First-principles data

Q: What does optB86b-vdW give for a cadmium substitutional on aluminum in monoclinic Al2B5N7 (No. 8) (site fraction 1/6)?
A: The total spin moment m_s of the cell is 0.999 μB and the largest local spin magnetic moment μ_spin is 0.161 μB.